Compound & Symmetry & Case & Method & Remark & net magnetization [Bohr magnetons per atom] \\
\hline
Fe3CoNi & - & (11-20) film, about 7 Å thick & WC & not the ground state & 2.07 \\
Co$_{2}$Pt$_{4}$Ni$_{3}$(100) & No. 12 & 12.2 Å thick film & hybrid DFT (HSE06) & - & 1.00 \\
HfTi$_{2}$VO$_{8}$(010) & No. 71 & 9.8 Å thick film & DFT (r2SCAN) & - & 0.08 \\
FeCoB$_{2}$ & No. 26 & - & DFT (LDA) & - & 0.25 \\